DFT results

Formula, Space group, Case, Method, Remark, Result
gas-phase dissociation Ta(OEt)⁺ → Ta + OEt⁺ (rearranged), -, -, ωB97M-V//ωB97X-D3(BJ), "not checked against measurements; includes a large, rough spin-orbit shift; a ground state's spin is unsure; an atom's spin-orbit lowering may be too small", dissociation energy at 0 K 3.93 eV
Ga2S3 monolayer in the α-In2Se3 structural family, -, "uniform polarization reversal at fixed lattice, starting with the fourfold metal below and sixfold above, s is the path length over all atoms", r²SCAN+rVV10, not checked against measurements, electrostatic potential step at s = 2.01 Å (vacuum above minus below) 0.00 V
tetragonal Pt3Sb, I4/mmm, structure optimized with r2SCAN, r²SCAN, -, mean Fermi velocity 4.74 ×10⁵ m/s
CNH* → CN* + H* on Al/Co-terminated CoAl(110), -, -, harmonic transition-state theory on r²SCAN+rVV10//rev-vdW-DF2, the same calculation in rev-vdW-DF2 missed its lab check on barriers; the slab's lower magnetic state isn't used, "log10 of the forward rate constant in s⁻¹ (200 °C) 7.5; log10 of the forward rate constant in s⁻¹ (300 °C) 8.5; log10 of the forward rate constant in s⁻¹ (400 °C) 9.3; log10 of the backward rate constant in s⁻¹ (300 °C, per site at unit coverages) 3.0"